{"compound": "Ir4Pd2ZnCuB4", "space_group": "P1", "method": "LDA", "remark": "doubtful: it includes the strain energy of another functional's geometry", "alloy formation enthalpy from the Cc parent compounds Ir2PdCuB2 and Ir2PdZnB2 [meV atom⁻¹]": -2.779}